Mg5CdO6 (No. 146) by r²SCAN (remark: doubtful: it includes the strain energy of another functional's geometry) -> ΔEf -2.6 eV/atom
Fe2SrAs2 (No. 139) by LAK (remark: doubtful) -> calculated energy gap 0.0 eV
ordered InSe0.75S0.25 (No. 156) by PBE0@PBE -> calculated largest gap near EF 1.749 eV, calculated energy gap between occupied and unoccupied states 1.749 eV
Ti3Al (P63/mmc), Ge substituting for Al, 1 in 6 by SevenNet-l3i5 (machine-learned potential) -> ΔE_sub -0.6 eV
cubic BSb by HSE06@PBE -> calculated largest gap near EF 1.224 eV, calculated energy gap between occupied and unoccupied states 1.224 eV
AgLi(10-10) surface (No. 166), 6.8 Å thick film by PBE+D3(BJ) -> E_vac − EF 3.3 eV
ordered Na0.5Li0.5AlSe2 (No. 20), neutral Na vacancy defect, 32-atom simulation cell, with respect to the elemental phases by SevenNet-l3i5 (machine-learned potential) -> formation energy 1.9 eV
ordered HgS0.5Te0.5(11-20) surface (No. 160), 6.5 Å thick film by PBE+D3 (remark: doubtful: it includes the strain energy of another functional's geometry) -> surface energy per unit area 0.3 J/m2
YScInN3 (P3m1) by PBEsol -> cell length a 3.322 angstrom, cell length c 7.950 angstrom
brizziite (NaSbO3), (10-11) surface plane, 18.0 Å thick film by r²SCAN -> calculated energy gap 2.2 eV [lab value: bulk NaSbO3 (ilmenite, R-3): band gap 3.6 eV]
PbSn4SeTe4 (I4mm), (100) surface, 9.0 Å film by PET-MAD-S 1.6 (machine-learned potential) -> surface energy per unit area 0.2 J/m2
CaSO4(110) surface (No. 216), 6.0 Å thick film by PBEsol -> surface energy per unit area 0.2 J/m2
TlI(110) surface (No. 225), 12.6 Å thick film by LDA -> calculated energy gap 1.9 eV [lab value: bulk TlI (Cmcm): band gap 2.79 eV]
hexagonal-diamond Ge(11-20) surface (No. 194), 8.0 Å film with H-terminated surfaces by SCAN -> electron affinity 3.1 eV
ZB InP(110) surface, 16.6 Å thick film by HSE06@PBE -> calculated energy gap 1.7 eV [lab value: bulk InP (F-43m): band gap 1.35 eV (300 K)]
ordered SnSe0.25S1.75 (No. 156), two-dimensional structure, layer count 1 by PBE+D3 (remark: doubtful) -> ionisation energy 6.6 eV